Crystal  Symmetry  System  Theory  Remark  Static dielectric constant  expt.
ordered ZnTe0.5Se0.5  P-4m2  (100)-plane biaxial strain: +1%, cell clamped out of plane  PBE  doubtful  12.2  -
ordered Sr0.25Ca0.75F2  Pm-3m  -  PBEsol  -  7.9  -
ordered Mg0.25Zn0.75O  P3m1  -  PBE  doubtful  9.1  -
K2CdSe2O6  R-3m  on the lattice of Rb2CdSe2O6  PBEsol  -  13.8  -
ordered BaHf0.5Zr0.5O3  P4/mmm  uniaxial [110] strain of -0.5%  PBEsol  -  53.1  -
4H-silicon carbide  -  uniaxial [0001] strain of -1%  PBEsol  -  10.5  SiC (4H, P63mc): static permittivity = 10 (298 K, undoped)
Janus SnSSe  P3m1  -  r2SCAN+D3(BJ)  -  14.8  -
Al3P2As  P3m1  -1.2% isotropic strain within the (0001) plane  PBEsol  -  10.8  -